Calculated properties

Calculations on Na6MgO4 (P63mc) with DFT-r2SCAN yield an elastic shear modulus of 32 GPa and a Young modulus of 80 GPa. With RPBE, we obtain for the (110) facet of iron cobalt boride FeCo2B (Pnma, orthorhombic) a RPBE ΔE_ads(*O) of -0.807 eV. With DFT-r2SCAN, we obtain for the molybdenum manganese rhodium silicide MoMn16Rh15Si16 (Cm, monoclinic) (remark: the magnetic order is undecided) a maximum local moment m_max of 3.76 Bohr magnetons, a saturation magnetization of 1.04 T, a Fermi-level spin polarization magnitude of 5 % and an energetic preference for ferromagnetism over the lowest-lying alternative ordering of 2 meV per magnetic atom. With DFT-r2SCAN, we obtain for c-titanium(IV) sulfide a theoretical energy gap of 0.00 eV. In the lab, TiS2 (C6, P-3m1) shows an optical gap of 0.7 eV (298 K, Ti1+xS2, x near 0).